Calculated properties

vacuum-separated ZrO2 (001) slab containing 6 cation planes and constructed from the non-centrosymmetric orthorhombic structure (space group Pca2_1), polar axis: c, cell: 1x2 (53 Å²), adsorbates per cell: 2 each of OH⁻ (positive face) and H⁺ (negative face), dopants per cell: 2 Al on Zr sites (middle layers), O vacancies per cell: 1; r2SCAN on r2SCAN+rVV10 geometries (remark: not checked against measurements; the doped film is only metastable; sensitive to the arrangement of H; its sign can depend on which middle layer the dopants took); ΔE_vac(doped) − ΔE_vac(undoped) with ΔE_vac taken as positive minus negative polar face: 0.28 eV
vacuum-separated HfO2 (001) slab containing 6 cation planes and constructed from the non-centrosymmetric orthorhombic structure (space group Pca2_1), polar axis: c, cell: 1x2 (52 Å²), adsorbates per cell: 2 each of OH⁻ (positive face) and H⁺ (negative face), dopants per cell: 1 Mg on Hf sites (middle layers), O vacancies per cell: 1; LDA on r2SCAN+rVV10 geometries (remark: not checked against measurements; the doped film is only metastable; sensitive to the arrangement of H; its sign can depend on which middle layer the dopants took); ΔE_vac(doped) − ΔE_vac(undoped) with ΔE_vac taken as positive minus negative polar face: -0.03 eV